With r2SCAN, we obtain for C on O's site near the interface of amorphous Al2O3 on amorphous InGaZnO4 (2.8 Å into the amorphous InGaZnO4 from interface 1) (remark: one site in one model; shallow levels aren't counted; includes a wider rearrangement of the stack) a Fermi-level-independent charge state in the band gap of amorphous InGaZnO4 of 6 e.
Calculations on polar orthorhombic (Pca21) Hf0.75Zr0.25O2 with Ca on 6.25% of the cation sites and compensating vacancies on 3.12% of the O sites (stress-free, one quasi-random Hf23Zr7Ca2O62 cell, uniform polarization reversal with the polar and spacer layers swapping roles) with r2SCAN+rVV10 yield a volume per cation site (TS) of 33.69 Å³ and a calculated band gap (at the transition state) of 4.13 eV.
With r2SCAN, we obtain for an In atom (bonded to 6 O at 2.07 to 2.46 Å) (the lower in coupling of 2 such) in amorphous In-Ga-Zn oxide (In:Ga:Zn = 10:1:1) (defect-free, quenched sample 7) (remark: such values missed their lab check, which had only other elements; a learned potential made the glass) a ¹¹⁵In NQCC (C_Q) of -291 MHz and an EFG asymmetry parameter η of 0.45.
With HSE06, we obtain for S on O's site next to a vacancy of O in monoclinic HfO2 in P21/c (on the O site with 3 Hf neighbours at a mean 2.08 Å and the O site with 3 Hf neighbours at a mean 2.08 Å, net spin 1 μB at charge +3 and 0 μB at charge +2, in a metastable form at charge +3) (remark: it has rearranged away from the named sites; one charge is never the lowest (negative U); such values missed their lab check) a FWHM at 0 K of the luminescence from electron capture by a centre of charge +3 of 0.54 eV.